{"formula": "IrRb2Cl2F4", "sg": "C2/m", "xc": "r2SCAN", "electric field gradient V_zz at Rb [×10²¹ V/m²]": -3.64, "EFG asymmetry parameter η at the Rb site": 0.46, "absolute value of the nuclear quadrupole coupling constant of rubidium [MHz]": 11.7, "highest Rb NQR frequency [MHz]": 6.08, "electric field gradient V_zz at Cl [×10²¹ V/m²]": 21.4, "EFG asymmetry parameter η at the Cl site": 0.04}